MoSeTe (No. 187), Se_Te^× center, 24-atom cell, μi = μi(pure element); PET-MAD-S 1.6 (machine-learned potential) (remark: doubtful: it includes the strain energy of another functional's geometry); E_f -0.80 eV
GeSi4Sn (No. 44), (010) surface, hydrogen-terminated film, 6.0 Å thick; DFT-LDA; valence band maximum below the vacuum level 4.20 eV
BLi2Pt3 (No. 212), (001) surface, 5.1 Å thick film; GGA-PBEsol; ⟨dNN⟩ 2.249 Å; film thickness measured between the outermost atomic centers 4.565 Å; closest atom–atom distance 2.050 Å
Al2AsP (No. 164), Be_Al center (site 2 of 5), 1 of 24 replaced; GGA-PBE; unit cell dimension a 3.681 Å; c lattice constant 23.52 Å; average nearest-neighbor distance at the 8-coordinate dopant site 2.553 Å; ΔV/V (per-atom volumes) -0.813 %
Cs2I4InTl (No. 10); PET-OMAD-S (machine-learned potential); energy of mixing ΔE_mix (reference states: CsTlI2 and CsInI2, both in space group P-3m1) -0.365 meV/atom
HfO4V (No. 113), (100) surface, 7.0 Å thick film; WC; largest single-site spin moment (m_max) 1.583 Bohr magnetons
WZrMo2Se8 (Pmm2); rev-vdW-DF2; ρ_calc 7.092 g/cc; ⟨dNN⟩ 2.567 Å; unit cell dimension a 3.381 Å; lattice parameter b 12.94 Å; c lattice constant 5.882 Å; mean Mo–neighbor distance (6 nearest neighbors) 2.561 Å
H6KLaZn (No. 156), Vac_Zn^× center, 54-atom cell, μi = μi(pure element); PW91 (remark: doubtful: it includes the strain energy of another functional's geometry); E_f 3.37 eV
MgO2Zn (No. 166), Vac_O^× center (next to 6 Zn), 32-atom cell, μi = μi(pure element); SevenNet-0 (machine-learned potential); E_f 4.72 eV
GeO4Sn (No. 65), (010) surface, 6.6 Å thick film; RPBE (remark: doubtful: it includes the strain energy of another functional's geometry); E_surf 0.57 J/m²
Sn3SiC4 (P-43m); DFT-LDA; theoretical Vickers hardness (Hv, empirical model) 15.96 GPa; isotropic aggregate VP 6.888 km/s; S-wave velocity of the polycrystalline material 4.072 km/s; θD from elastic constants 556.2 K
inverse Heusler CoMn2Si (No. 216); SevenNet-l3i5 (machine-learned potential); V/N 11.1 Å³ per atom
AuS (No. 186); SevenNet-0 (machine-learned potential); ΔHf 0.07 eV/atom
CoNiSi2 (No. 26), (010) surface, 5.8 Å thick film; GGA-PBEsol; work function 4.37 eV
CoFe2Ni (No. 123), (110) surface, 8.1 Å thick film; BLYP; magnetic moment 1.98 μB per atom
alpha-Cr, (001) surface, 10.0 Å thick film; GGA-PBE (remark: doubtful); ⟨dNN⟩ 2.410 Å; film thickness measured between the outermost atomic centers 8.276 Å; closest atom–atom distance 2.375 Å